DFT results

a (110)-oriented orthorhombic PdAg3 surface [Cmmm] (sites: 1) was studied in RPA, on RPBE's structures, where its O adsorption energy (RPA) equals 1.48 eV, its ΔE_ads of OH at the RPA level equals 0.48 eV and its ΔE_O* − ΔE_OH* at the RPA level equals 1.00 eV.
Within RPA, on RPBE's structures, the (0001) surface of NiPtTe2 [R3m] (sites: 1) is found to have an O adsorption energy (RPA) of 2.26 eV, a ΔE_ads of OH at the RPA level of 0.98 eV and a ΔE_O* − ΔE_OH* at the RPA level of 1.28 eV.
Within RPA, on RPBE's structures, a (001)-oriented tetragonal Sc2TiN3 surface [I4/mmm] (sites: 1) is found to have an O adsorption energy (RPA) of 0.05 eV.